Calculated properties

1. Al4Sb3As (space group P-43m), H on Sb's site, an ordered alloy: r2SCAN+rVV10 with HSE06 band edges (remark: spin-orbit coupling matters here, and is left out) transition level above valence band (+2/0) 0.31 eV, transition level below conduction band (+2/0) 1.11 eV
2. heavily vanadium-doped β-Ga2O3 (C2/m) with dopants occupying 4.17% of the gallium sites (1.6×10²¹ atoms/cm³), ordered neutral dopants, site CN = 6 (O neighbors), undoped-host lattice (r2SCAN), site sym. m, w/o SOC: TASK on r2SCAN geometries (remark: not checked against measurements) calculated mean energy of the second-lowest majority-spin V d level in the gap (above the valence band edge) 2.67 eV, calculated bottom of the second-lowest majority-spin V d level in the gap (above the valence band edge) 2.65 eV, calculated top of the second-lowest majority-spin V d level in the gap (above the valence band edge) 2.69 eV, filling of the second-lowest majority-spin V d level in the gap 100 %, share on V of the second-lowest majority-spin V d level in the gap 86 %
3. TiCpCl3 adsorbed on Al-terminated γ-TiAl(110) precovered with 7.3 CH3 per nm², 1.37 nm² of surface per periodic cell: r2SCAN+rVV10//rev-vdW-DF2 (remark: the same calculation in rev-vdW-DF2 missed its lab check on clean surfaces; the surface itself rearranges; the energy of spin polarization is rev-vdW-DF2's; the layer rearranges into a lower form than its reference; the slab's lower magnetic state isn't used) adsorption energy (negative if bound) -0.94 eV, change in adsorption energy from the clean surface (positive if weaker) -0.04 eV
4. reaction Ti(N(CH3)2)2Cl2* → Ti(N(CH3)2)2Cl* + Cl* on Al-terminated Al3Ti(110) precovered with 2.9 N(CH3)2 per nm², 1.4 nm² of surface per periodic cell: harmonic transition-state theory on rev-vdW-DF2 (remark: this method missed its lab check on clean surfaces' barriers; the layer rearranges into a higher form than its reference, and a lower one may exist; the barrier may be too high, as the path starts above the reactants' lowest state; the program warned about an electronic state; may be too fast, as any rise to the separated fragments isn't counted) log10 of the forward rate constant in s⁻¹ (200 °C) 5.2, log10 of the forward rate constant in s⁻¹ (300 °C) 6.4, log10 of the forward rate constant in s⁻¹ (400 °C) 7.2
5. zinc-blende ZnS (space group F-43m), Cu on Zn's site, charge -1, atom: S with 3 Zn at 2.30 Å and 1 Cu at 2.31 Å, 2.3 Å from the defect: r2SCAN ΔSCF (remark: such values missed their lab check, which had only other elements) core-level S 2p binding-energy shift (relative to the perfect crystal) -0.71 eV, initial-state part of the S 2p shift (relative to the perfect crystal) -0.71 eV, final-state (screening) part of the S 2p shift (relative to the perfect crystal) 0.00 eV
6. HfSiO4 (space group I41/amd), P on Si's site next to a vacancy of Hf, charge 0, spin 1/2, about C1 symmetry, nucleus: O with 1 Si at 1.61 Å and 2 Hf at 2.12 to 2.28 Å, 2.75 Å from the atom with the most spin: HSE (remark: this charge is never the stable one) isotropic ¹⁷O hyperfine coupling a -1.08 MHz, axial ¹⁷O hyperfine coupling b (A∥ = a + 2b) -4.06 MHz, quadrupole coupling eQVzz/h of ¹⁷O -2.88 MHz, field-gradient asymmetry η 0.87, net spin on the atom (in its Voronoi cell) 0.020 electrons, net p spin on the atom (in its PAW sphere) 0.019 electrons
7. SiH3(NiPr2)/Al(111), clean surface, not dissociated, surface concentration 0.91E14 cm-2: rev-vdW-DF2 (remark: the same calculation in r2SCAN+rVV10 missed its lab check) adsorption energy (negative if bound) -0.55 eV
8. wurtzite aluminum nitride (space group P63mc), defect pair of Ca on the Al site and the H interstitial, lowest-energy configuration for each charge state: HSE (remark: not checked against measurements) lowest principal value of the elastic dipole (positive if it expands the crystal) (charge 0) 15.4 eV, middle principal value of the elastic dipole (positive if it expands the crystal) (charge 0) 19.9 eV, highest principal value of the elastic dipole (positive if it expands the crystal) (charge 0) 19.9 eV
9. bare monoclinic HfO2(001), surface Hf atom (bonded to 6 O, and to Cl of the adsorbate; 1.1 Å below the adsorbate-free surface's top heavy atom) beside reacted AlCl3 (split into AlCl2 (on Hf and O) and Cl (on Hf)), coverage 0.95 per nm²: PBEsol ΔSCF on r2SCAN+rVV10 geometries (remark: its lab check passed, but had no case like this; the surface is metastable, as it has a lower form; other products may be lower; less sure for a transition metal in a compound) core-level Hf 4f7/2 binding-energy shift (relative to the substrate's own line) 0.15 eV
10. oxygen interstitial defect in amorphous In-Ga-Zn oxide of metal composition In:Ga:Zn = 5:1:6, at a site where it rests at charge 0 as a peroxide ion, with O bonded to In at 2.17 Å, Zn at 2.21 Å, In at 2.55 Å, and O bonded to In at 2.13 Å, In at 2.38 Å, In at 2.41 Å: HSE (remark: a learned potential made the glass; not checked against measurements, and a related check on crystals missed; one site in one model) transition level above valence band (0/-2) 1.32 eV
11. freestanding rutile-type GeO2 (P42/mnm) nanosheet with (110) faces and a thickness of 4 cation layers, 2×1 supercell of 36 Å², on each face 1 O sites each replaced by 2 F: r2SCAN+rVV10 (remark: not checked against measurements) mean cation Bader charge in cation layer 1 (counted from the surface, mean of both faces) 2.57 e, mean cation Bader charge in cation layer 2 (counted from the surface, mean of both faces) 2.59 e
12. amorphous gallium-zinc oxide (1:5 Ga:Zn), O atom (bonded to 1 Ga and 3 Zn; 3.97 Å from the defect) at an O vacancy with one H 2.3 Å away (charge -1; as H on metal; the missing O was bonded to 1 Ga and 3 Zn; the metals nearest to the vacant site are Zn at 1.3 Å, Ga at 1.5 Å, Zn at 2.0 Å, Zn at 2.4 Å and Zn at 3.5 Å): r²SCAN (remark: not checked against measurements; a learned potential made the glass; metals trap two of the electrons, and in HSE06 such forms are almost never as stable as charge +1; without the cell's charged background, about 0.2 eV higher per unit of positive charge; with the core hole its sign may differ) initial-state O 1s binding-energy shift (relative to its element's mean in the defect-free film) -0.23 eV, initial-state O 1s binding-energy shift (relative to the same atom without the defect) -0.35 eV
13. hexagonal tantalum mononitride (space group P-62m), Mn diffusion by exchange with a vacancy, replacing tantalum, with a tantalum-site vacancy as its partner: optB86b-vdW on r2SCAN geometries (remark: the same calculation in r2SCAN missed its lab check; may not be converged with the cell's size) activation energy of diffusion at a fixed vacancy concentration 4.46 eV
14. clean (110)-oriented AlAs surface, neutral S atom on As's site, cell cross-section 1.36 nm² parallel to the surface: r2SCAN+rVV10 (remark: this method missed its lab check; may include the trapping of the dopant's carrier) segregation energy from the sixth atomic layer to the top atomic layer (negative if favourable) -0.83 eV, segregation energy from the sixth atomic layer to the second atomic layer (negative if favourable) -0.20 eV, segregation energy from the sixth atomic layer to the third atomic layer (negative if favourable) -0.31 eV, segregation energy from the sixth atomic layer to the fourth atomic layer (negative if favourable) -0.24 eV
15. zinc-blende gallium(III) arsenide (space group F-43m), defect pair of antisite Ga on the As sublattice and the H interstitial, charge -1, Cs symmetry, local vibrational mode: the 2nd highest of 3: r²SCAN (remark: the cell may be too small) share of the mode's kinetic energy (on the defect's H) 0.96, share of the mode's kinetic energy (on a Ga 1.62 Å from the defect's H) 0.02, angle of the motion from a ⟨111⟩ direction (for the defect's H) 18 degrees
16. gaseous Si(OEt)4, name: tetraethoxysilane (TEOS): binary-encounter-Bethe (BEB) theory on G0W0 levels//ωB97X-D3(BJ) (remark: this method missed its lab check) peak total electron-impact ionization cross section 33.1 Å²
17. reaction Mo(PhEt)2* + O* → Mo(cyclo[C(CHCH3)CHCHCHCHCH])(PhEt)* + OH* on Mo(321) precovered with 7.8 O per nm², 1.67 nm² cell, PhEt: ethylbenzene: optB88-vdW//rev-vdW-DF2 (remark: the same calculation in rev-vdW-DF2 missed its lab check on clean surfaces' barriers; a pose with a barely broken bond is lower; an adsorbate's ring lies on the surface, and has nearly left its metal; an adsorbed state may be short-lived; the layer rearranges into a higher form than its reference, and a lower one may exist; the barrier may be far too high, as the path may not begin at the reactant's lowest pose; only an estimate, as no saddle converged) activation barrier from the separately adsorbed reactants 1.83 eV
18. Si on C's site near the interface of nitrided SiO2 on the polar faces of 4H-SiC, 3.1 Å into the 4H-SiC from interface 2, the C face, (000-1), of 4H-SiC against nitrided SiO2, at a site bonded to 4 Si: r²SCAN (remark: one site in one model; not converged with the cell's size; the same calculation in HSE06 missed its lab check) effective correlation energy U (charge 0) 1.95 eV
19. Sn on Zn's site near the interface of amorphous Al2O3 on amorphous InGaZn4O7, 2.7 Å into the amorphous InGaZn4O7 from interface 2, at a site bonded to 4 O: HSE (remark: one site in one model; shallow levels aren't counted) stable charge with the Fermi level at the VBM of amorphous InGaZn4O7 2 e, stable charge with the Fermi level at the CBM of amorphous InGaZn4O7 0.00 e
20. cubic titanium monocarbide (space group Fm-3m), Li on the Ti site: r²SCAN Bader charge of Li 0.84 e, magnetic moment of Li 0 μB, relaxation volume 4.9 Å³, shortest Li-C distance 1.89 Å
21. α-Al2O3 (space group R-3c), Hf on Al's site next to Hf on Al's site, charge -1, spin 1/2, about Ci symmetry, nucleus: Hf with 6 O at 2.07 to 2.21 Å, part of the defect and with the most spin, mean of 2 alike: r2SCAN on HSE06 geometries (remark: hardly checked against measurements for such a metal; the orbital term is left out, and may be large; the isotropic part lacks core polarization) isotropic ¹⁷⁷Hf hyperfine coupling a 20.0 MHz, axial ¹⁷⁷Hf hyperfine coupling b (A∥ = a + 2b) -7.47 MHz
22. hexagonal pentatitanium trisilicide (space group P63/mcm), Zr diffusion by exchange with a vacancy, Ti sublattice, paired with V_Ti, rich limits at the elemental references or the onset of spontaneous vacancy formation, other compounds not considered: optB86b-vdW on r2SCAN geometries (remark: the same calculation in r2SCAN missed its lab check; a structure wasn't relaxed in its final electronic state; diffusion in real samples may be far faster) activation energy of diffusion with equilibrium vacancies (Ti-rich) 5.60 eV, activation energy of diffusion with equilibrium vacancies (Si-rich) 4.36 eV
23. wurtzite gallium(III) nitride, Au interstitial, charge 0, spin 1/2, about C1 symmetry, nucleus: Ga with 4 N at 1.93 to 1.95 Å, 4.92 Å from the atom with the most spin: DD-PBE0 on HSE06 geometries (remark: the isotropic part lacks core polarization) isotropic ⁶⁹Ga hyperfine coupling a 91.7 MHz, axial ⁶⁹Ga hyperfine coupling b (A∥ = a + 2b) 4.11 MHz
24. CdTe (space group F-43m), in tension along [210], other stresses relaxed: r²SCAN true tensile stress (at 1% tensile strain) 0.32 GPa, true tensile stress (at 2.5% tensile strain) 0.81 GPa, true tensile stress (at 5% tensile strain) 1.66 GPa, true tensile stress (at 7.5% tensile strain) 2.48 GPa, true tensile stress (at 10% tensile strain) 3.27 GPa, true tensile stress (at 12.5% tensile strain) 3.98 GPa